Calculated properties

At the CHGNet 0.3.0 (machine-learned potential) level, a sheet of ZrSiTe (+2% uniaxial strain along a shortest lattice vector) shows a lowest zone-center optical phonon frequency (negative if imaginary) of 36.90 cm-1.